compound	symmetry	case	theory	result
F6YZr	Fm-3m	lattice fixed to that of ScZrF6	SCAN	density of states within about 0.2 eV of the Fermi energy 0.727 states/eV per atom
LaMoN2	P4/mmm	-	LDA	density of states within about 0.2 eV of the Fermi energy 0.330 states/eV per atom; average vF 6.575 10⁵ m/s
B2Pt6Y	P6/mmm	lattice fixed to that of CaPt6B2	r2SCAN	density of states within about 0.2 eV of the Fermi energy 0.270 states/eV per atom
Au2In3Sn	R3m	-	mBEEF	density of states within about 0.2 eV of the Fermi energy 0.348 states/eV per atom
HfCu3	Pm-3m	-	optB88-vdW	density of states within about 0.2 eV of the Fermi energy 1.071 states/eV per atom; average vF 3.253 10⁵ m/s
Au4Mo	R-3m	-	BEEF-vdW	density of states within about 0.2 eV of the Fermi energy 0.610 states/eV per atom
CdCu2S2SnTe2	Fmm2	-	v2-sregTM	density of states within about 0.2 eV of the Fermi energy 0.048 states/eV per atom
Ag4CaP2	Cmmm	-	TPSS	density of states within about 0.2 eV of the Fermi energy 0.258 states/eV per atom
Nb2Pt	I4/mcm	external pressure of 12 GPa	r²SCAN+SOC	density of states within about 0.2 eV of the Fermi energy 0.835 states/eV per atom
AlNZr2	R-3m	-	PBEsol	density of states within about 0.2 eV of the Fermi energy 0.367 states/eV per atom; average vF 4.553 10⁵ m/s; orientationally averaged unscreened plasma frequency 3.941 eV; ωp (basal plane) 3.932 eV; Drude plasma frequency for light polarized along c 3.960 eV; bulk resistivity × MFP, directional mean 17.23 10⁻¹⁶ Ω m²
Al2V	P6/mmm	-	PBEsol	density of states within about 0.2 eV of the Fermi energy 1.014 states/eV per atom; average vF 2.262 10⁵ m/s
Y2ZnZr	P4mm	-	r2SCAN	density of states within about 0.2 eV of the Fermi energy 1.340 states/eV per atom; average vF 1.989 10⁵ m/s; orientationally averaged unscreened plasma frequency 2.807 eV; ωp (basal plane) 3.016 eV; Drude plasma frequency for light polarized along c 2.333 eV; bulk resistivity × MFP, directional mean 13.49 10⁻¹⁶ Ω m²